DFT results

CrRhF6 [R-3], temperature: 300 by HSE06 (remark: without scattering by spins) -> largest eigenvalue of the κ_l tensor at 300 K (HSE06 + BTE) 25.37 W/(m·K), direction-averaged LTC in the isotopically pure limit at 300 K (phonon BTE at the HSE06 level) 19.45 W/(m·K), a-axis lattice thermal conductivity at 300 K (BTE, HSE06) 16.48 W/(m·K), bb component of the lattice thermal conductivity tensor at 300 K (BTE with HSE06 force constants) 16.48 W/(m·K), lattice thermal conductivity along the c axis at 300 K (BTE, HSE06) 25.37 W/(m·K)
NaLaIn4I8 [I-4] by r2SCAN -> theoretical density 4.88 g/cm3, energy above the convex hull of competing phases 36 meV atom⁻¹, cohesive energy per atom 2.76 eV/atom
ScHf2N3 [Immm] by r2SCAN -> intrinsic resistivity at 300 K 11.9 μΩ-cm
Sr2OBr2 [Ibam], (010) face by r2SCAN -> VBM depth below vacuum 5.49 eV